First-principles data

PBEsol predicts that Cs2RbTaS2Se2 in Cmm2 has an energy relative to the Fmm2 ordering of -7.458 meV atom⁻¹.

SevenNet-l3i5 (machine-learned potential) gives Hf4Ni4BiSb3 in Amm2 (remark: doubtful: it includes the strain energy of another functional's geometry) an energy relative to the Fmm2 ordering of -0.933 meV atom⁻¹.

PBEsol predicts that Ag2GeSiTe4 in Aem2 has an energy relative to the Fmm2 ordering of 38.76 meV atom⁻¹.

HSE06 gives Cu₂HgSiSe₂Te₂ in C2 (remark: doubtful: it includes the strain energy of another functional's geometry) an energy relative to the Fmm2 ordering of 18.31 meV atom⁻¹.

HSE06 predicts that Li₂CdSiS₂Se₂ in Cc (remark: doubtful: it includes the strain energy of another functional's geometry) has an energy relative to the Fmm2 ordering of -1.492 meV atom⁻¹.

PBEsol gives Cu₂CdSnS₂Se₂ in Amm2 an energy relative to the Fmm2 ordering of -0.942 meV atom⁻¹.

PBEsol gives Ag₂HgGeS₂Te₂ in Ama2 an energy relative to the Fmm2 ordering of 7.304 meV atom⁻¹.

HSE06 gives In₂Ga₂Te₃S in Cm (remark: doubtful: it includes the strain energy of another functional's geometry) an energy relative to the Fmm2 ordering of 1.303 meV atom⁻¹.

r2SCAN+D3(BJ) gives ScMo₂AlIn₃ in Cmmm (Cmmm atomic arrangement with 50% mixed pairs) (remark: doubtful: it includes the strain energy of another functional's geometry) an energy relative to the Fmm2 ordering of -0.320 meV atom⁻¹.

r2SCAN gives Cu2HgSnS2Se2 in Ama2 an energy relative to the Fmm2 ordering of 17.70 meV atom⁻¹.

PET-OMAD-S (machine-learned potential) predicts that Ag₂HgGeSe₂Te₂ in C2 has an energy relative to the Fmm2 ordering of -4.082 meV atom⁻¹.

HSE06+D3(BJ) predicts that Zr₄N₄AtI₃ in Amm2 (remark: doubtful: it includes the strain energy of another functional's geometry) has an energy relative to the Fmm2 ordering of 0.826 meV atom⁻¹.